Experiment gives SiO2 (quartz, P3121) a mean surface energy of 0.78 J/m² (powder). At the rigid-ion Morse (force field) level, the (0001) surface of alpha-quartz SiO₂ (5.5 Å thick) shows a surface energy of 2.65 J/m2.
According to DFT (PBE), the (100) surface of Hf₅TiC₆ (No. 12) (9.7 Å thick) (remark: doubtful: it includes the strain energy of another functional's geometry) has a surface energy of 3.66 J/m2.